## first intermediate along the water-hydrolysis pathway of the Ge-Si bond of Ge(SiH3)(OH)F-SiH3 (SiGe cluster) in aqueous solution, 3 further explicit waters, in pure water, associative path; at this point: adduct
B3LYP-D4/C-PCM results
Ge–Si distance to the leaving group: 2.394 Å

## first transition structure for H3O⁺-assisted scission of the Ge-Si bond of GeH(SiH3)2-SiH3, a molecular model of SiGe, by HF in water, 3 further explicit waters, etchant at 1 mol/L, its parts already together, dissociative path; at this point: Ge-Si breaks and 2 H transfers
B3LYP-D4/C-PCM results
Ge–Si distance to the leaving group: 2.664 Å
imaginary frequency magnitude: 1054 cm⁻¹

## the second intermediate in the aqueous oxidation of the Ge-Si bond of Ge(SiH3)3-SiH3 (a cluster model of SiGe) by H2O2 with NH3, 3 further explicit waters, etchant at 1 mol/L, its parts already together, multistep oxidation; at this point: with the bond broken and nothing in its place
B3LYP-D4/C-PCM results
Ge–Si distance to the leaving group: 4.438 Å

## the first transition state in the aqueous oxidation of the Ge-Si bond of GeH(OH)2-SiH3 (a cluster model of SiGe) by H2O2 with F⁻, 3 further explicit waters, etchant at 1 mol/L, its parts already together, multistep oxidation; at this point: Si-F forms
B3LYP-D4/C-PCM results
Ge–Si distance to the leaving group: 2.395 Å
imaginary frequency magnitude: 63 cm⁻¹

## second intermediate in the aqueous cleavage of the Ge-Si bond of Ge(OH)2-Si on an edge of a ten-atom cage cut from silicon and capped with H, as on a (100) face, with Si elsewhere (a cluster model of SiGe) by F⁻, 3 further explicit waters, etchant at 1 mol/L, associative path; at this point: with the bond broken and a new group on the center
B3LYP-D4/C-PCM results
Ge–Si distance to the leaving group: 4.238 Å
new Ge–F bond length: 1.796 Å
∠(new bond, bond to LG): 142 deg

## the third transition state in the aqueous cleavage of the Ge-Si bond of GeH(OH)2-SiH3 (a cluster model of SiGe) by OH⁻ with N(CH3)4⁺, 3 further explicit waters, etchant at 1 mol/L, its parts already together, associative path; at this point: H transfer
B3LYP-D4/C-PCM results
Ge–Si distance to the leaving group: 4.227 Å
imaginary frequency magnitude: 1114 cm⁻¹

## the first transition state in the aqueous oxidation of the Ge-Si bond of GeH3-SiH3 (a cluster model of SiGe) by H2O2 with NH3, 3 further explicit waters, etchant at 1 mol/L, its parts already together, multistep oxidation; at this point: Si-O forms
B3LYP-D4/C-PCM results
Ge–Si distance to the leaving group: 2.393 Å
imaginary frequency magnitude: 78 cm⁻¹

## the second transition state in the aqueous oxidation of the Ge-Si bond of Ge(OH)2F-SiH3 (a cluster model of SiGe) by peracetic acid, 3 further explicit waters, etchant at 1 mol/L, multistep oxidation; at this point: Si-O forms and Ge-O breaks
B3LYP-D4/C-PCM results
Ge–Si distance to the leaving group: 2.405 Å
imaginary frequency magnitude: 56 cm⁻¹